{"formula": "LuPO4", "sg": "I41/a", "case": "(001) surface, 13.7 Å film", "xc": "HSE", "computed band gap [eV]": 6.73, "experimental value": "bulk LuPO4 (I41/amd): band gap = 8.27 eV (approximate)"}
{"formula": "InSbO₃", "sg": "R3m, no. 160", "case": "(112̄0) facet, 11.9 Å film", "xc": "GGA-PBEsol", "remark": "doubtful: the cells may differ in a second way, such as a distortion that only some of them made, so their differences needn't come from the stated change", "computed band gap [eV]": 2.69}
{"formula": "Ag₇Cu₃", "sg": "P4mm, no. 99", "case": "(110) facet, 6.0 Å film", "xc": "optPBE-vdW", "computed band gap [eV]": 0.00}
{"formula": "Sn₂Se₃", "sg": "R3̄c, no. 167", "case": "(101̄1) facet, 8.7 Å film", "xc": "HSE", "computed band gap [eV]": 0.00}
{"formula": "ordered Mg₀.₅Cd₀.₅S₀.₅Te₀.₅", "sg": "R3m, no. 160", "case": "(112̄0) facet, 6.5 Å film", "xc": "HSE", "computed band gap [eV]": 2.66}
{"formula": "InAl4As3Sb2", "sg": "Cm", "case": "(010) surface, 6.3 Å film", "xc": "HSE", "computed band gap [eV]": 0.81}
{"formula": "Sr₂AuSb", "sg": "Fm3̄m, no. 225", "case": "(110) facet, 13.7 Å film", "xc": "r²SCAN+rVV10", "computed band gap [eV]": 0.53}
{"formula": "CaYCu2Ge2", "sg": "P-3m1", "case": "(11-20) surface, 4.2 Å film", "xc": "HSE", "computed band gap [eV]": 0.00}